{"formula": "fluorinated monoclinic ZrO2(-111), with 18.0 F per nm²", "case": "etch step *ZrF4 + HCl(g) → *ZrF4-Cl + H (on 1 O) (HCl splitting its H-Cl bond), at a site with one Zr that starts bonded to O at 1.97, O at 1.99, O at 2.24, F at 2.02, F at 2.07, F at 2.16 and F at 2.36 Å, 1.33 nm² cell", "xc": "r2SCAN+rVV10", "remark": "the saddle may be that of another motion; the surface is metastable, as it has a lower form; so low a frequency is only rough", "ν_imag(TS) (lower bound) [cm^-1]": 48}